Simulation summary

HSE predicts that the B_Mg-Li_Mg complex in B1 MgO (energetically preferred configuration in each charge state) (remark: not checked against measurements) has a V_rel (q = +1, EF = VBM) of 1.8 Å³ and a trace of the relaxation volume tensor for q = +1, EF at the CBM of 12.2 Å³. r²SCAN predicts that Ag_Si in 3C-SiC (energetically preferred configuration in each charge state) (remark: not checked against measurements) has a V_rel (q = 0) of 8.6 Å³, a rate of change of formation energy with (001) in-plane biaxial tensile strain at charge 0 of -165 meV/% and a dE_f/dε (uniaxial stress ∥ [110], tensile ε > 0, q = 0) of -88 meV/%. HSE gives the C_Al-Ca_Al complex in α-Al₂O₃ (energetically preferred configuration in each charge state) (remark: not checked against measurements) a V_rel (q = -1, EF = VBM) of 14.7 Å³ and a trace of the relaxation volume tensor for q = -1, EF at the CBM of 6.5 Å³. DD-r2SCAN gives the N_O-Sc_Zr complex in baddeleyite (ZrO₂) (energetically preferred configuration in each charge state) (remark: the spin is unsure; not checked against measurements) a V_rel (q = +2, EF = VBM) of 0.3 Å³, a trace of the relaxation volume tensor for q = +2, EF at the CBM of 0.9 Å³, a slope of defect formation energy vs. (001) biaxial tensile strain, charge state +2, Fermi level at VBM of 8 meV/% and a slope of defect formation energy vs. tensile strain, uniaxial stress along [100], charge +2, Fermi level at the valence band edge of -12 meV/%. r²SCAN gives the Mn_Ga-Nᵢ complex in alpha-GaN (energetically preferred configuration in each charge state) (remark: not checked against measurements) a V_rel (q = +1, EF = VBM) of 10.6 Å³, a trace of the relaxation volume tensor for q = +1, EF at the CBM of 16.3 Å³, a slope of defect formation energy vs. (001) biaxial tensile strain, charge state +1, Fermi level at VBM of -298 meV/%, a dE_f/dε for uniaxial stress ∥ [100] (ε > 0 in tension, q = +1, EF = E_VBM, min. over orientations) of -129 meV/% and a formation energy change per unit tensile strain under [100] uniaxial stress, highest value over orientations, q = +1, EF at the valence band maximum of -73 meV/%. r²SCAN gives La on Hf's site next to Sn on Hf's site in monoclinic HfO2 (P21/c) (in its lowest form at each charge) (remark: the pair may not be bound; not checked against measurements) a V_rel (q = -3, EF = VBM) of 35.5 Å³, a trace of the relaxation volume tensor for q = -3, EF at the CBM of 32.9 Å³, a slope of defect formation energy vs. (001) biaxial tensile strain, charge state -3, Fermi level at VBM of -442 meV/% and a slope of defect formation energy vs. tensile strain, uniaxial stress along [100], charge -3, Fermi level at the valence band edge of -296 meV/%. r²SCAN gives Cuᵢ in alpha-CaF₂ (in the energetically most favorable arrangement on its migration route) (remark: a rival form or path lies close; not checked against measurements) a V_rel (q = +2, EF = VBM) of 19.3 Å³ and a trace of the relaxation volume tensor for q = +2, EF at the CBM of 40.8 Å³. GGA-PBEsol gives S on O's site next to a vacancy of O in alpha-quartz GeO2 (P3121) (in the lowest form on its migration path) (remark: a rival form or path lies close; depends on the cell's size; not checked against measurements) a V_rel (q = +2, EF = VBM) of -3.6 Å³ and a trace of the relaxation volume tensor for q = +2, EF at the CBM of 6.4 Å³. HSE gives S on Si's site next to Se on Si's site in diamond cubic Si (Fd-3m) (in its lowest form at each charge) a V_rel (q = +2, EF = VBM) of 6.2 Å³, a trace of the relaxation volume tensor for q = +2, EF at the CBM of 0.5 Å³, a slope of defect formation energy vs. (001) biaxial tensile strain, charge state +2, Fermi level at VBM of -48 meV/%, a dE_f/dε for uniaxial stress ∥ [110] (ε > 0 in tension, q = +2, EF = E_VBM, min. over orientations) of -86 meV/% and a formation energy change per unit tensile strain under [110] uniaxial stress, highest value over orientations, q = +2, EF at the valence band maximum of 41 meV/%. r²SCAN predicts that Sn on Al's site in rhombohedral LaAlO3 (R-3c) (in its lowest form at each charge) (remark: rough, as the host's stress is far from linear; not checked against measurements) has a V_rel (q = -1, EF = VBM) of 23.2 Å³, a trace of the relaxation volume tensor for q = -1, EF at the CBM of 24.2 Å³, a slope of defect formation energy vs. (001) biaxial tensile strain, charge state -1, Fermi level at VBM of -533 meV/%, a dE_f/dε for uniaxial stress ∥ [100] (ε > 0 in tension, q = -1, EF = E_VBM, min. over orientations) of -323 meV/% and a formation energy change per unit tensile strain under [100] uniaxial stress, highest value over orientations, q = -1, EF at the valence band maximum of -18 meV/%. HSE predicts that the Al_C-Sn_C complex in cubic diamond (C) (energetically preferred configuration in each charge state) (remark: the pair may not be bound) has a V_rel (q = -1, EF = VBM) of 24.6 Å³, a trace of the relaxation volume tensor for q = -1, EF at the CBM of 23.7 Å³, a minimum dE_f/dε over defect orientations for biaxial tensile strain in the (001) plane, q = -1, EF at the VBM of -1345 meV/%, a maximum dE_f/dε over defect orientations for biaxial tensile strain in the (001) plane, q = -1, EF at the VBM of -1119 meV/%, a dE_f/dε for uniaxial stress ∥ [110] (ε > 0 in tension, q = -1, EF = E_VBM, min. over orientations) of -739 meV/% and a formation energy change per unit tensile strain under [110] uniaxial stress, highest value over orientations, q = -1, EF at the valence band maximum of -461 meV/%. GGA-PBEsol gives Sc on In's site next to a vacancy of In in zinc-blende InP (F-43m) (in the lowest form on its migration path) (remark: a rival form or path lies close; the same calculation in r2SCAN missed its lab check) a V_rel (q = -3, EF = VBM) of -26.4 Å³ and a trace of the relaxation volume tensor for q = -3, EF at the CBM of -64.9 Å³.